DFT results

We ran r2SCAN+rVV10 on Ta₃SeI₄Br₃ (P3m1) and found that its nearest neighbours (Ta–Se) is 2.53 Å, its nearest neighbours (Ta–Br) is 2.56 Å and its nearest neighbours (Ta–I) is 2.89 Å.
We ran r²SCAN on Ta₅Nb₂Fe (Pbam) and found that its nearest neighbours (Ta–Fe) is 2.71 Å and its nearest neighbours (Ta–Nb) is 2.80 Å.
When RbK₂US₄ (P2/m) is calculated with r2SCAN+rVV10, the nearest neighbours (U–S) is 2.51 Å, the nearest neighbours (K–S) is 3.05 Å and the nearest neighbours (Rb–S) is 3.17 Å.
We ran r²SCAN on Na₄Bi₂O₅ (P-1) and found that its nearest neighbours (Bi–O) is 2.03 Å and its nearest neighbours (Na–O) is 2.25 Å.
We ran r2SCAN+rVV10 on Sr₄P (Fdd2) and found that its nearest neighbours (Sr–P) is 2.98 Å.
When ScZrZn₂ (P4/mmm) is calculated with r²SCAN, the nearest neighbours (Sc–Zn) is 2.85 Å and the nearest neighbours (Zr–Zn) is 2.91 Å.
When La3VO5(OH)3 (P21/m) is calculated with r2SCAN+U, the nearest neighbours (O–H) is 0.96 Å, the nearest neighbours (V–O) is 1.70 Å and the nearest neighbours (La–O) is 2.38 Å.
We ran r²SCAN on NaTlRhF₆ (P4₂nm) and found that its nearest neighbours (Rh–F) is 1.95 Å, its nearest neighbours (Na–F) is 2.32 Å and its nearest neighbours (Tl–F) is 2.41 Å.
We ran r2SCAN+rVV10 on Li₂CuI₃ (Cc) and found that its nearest neighbours (Cu–I) is 2.61 Å and its nearest neighbours (Li–I) is 2.73 Å.
When Sr₃BCNCl₂ (Pnma) is calculated with r²SCAN, the nearest neighbours (B–N) is 1.36 Å, the nearest neighbours (B–C) is 1.44 Å, the nearest neighbours (Sr–N) is 2.54 Å, the nearest neighbours (Sr–C) is 2.69 Å and the nearest neighbours (Sr–Cl) is 2.98 Å.
We ran r²SCAN on EuSbO₂Br (Cmcm) and found that its nearest neighbours (Sb–O) is 2.10 Å, its nearest neighbours (Eu–O) is 2.52 Å and its nearest neighbours (Eu–Br) is 3.20 Å.
When Sr3Ca4Bi4 (Immm) is calculated with r2SCAN+rVV10, the nearest neighbours (Ca–Bi) is 3.10 Å, the nearest neighbours (Sr–Bi) is 3.58 Å and the nearest neighbours (Sr–Sr) is 3.60 Å.